Simulation summary

clean GaN(10$\bar{1}$0), ordered monolayer of the carboxylic acid C13H26O2 (R-COOH → RCOO* + H*, R = dodecyl, H* on a surface anion), 3.04 molecules/nm², 1 per cell
functional: rev-vdW-DF2
remark: this kind of calculation missed its lab check; such tilts were far too large
tilt of the tails from the surface normal: 57 degrees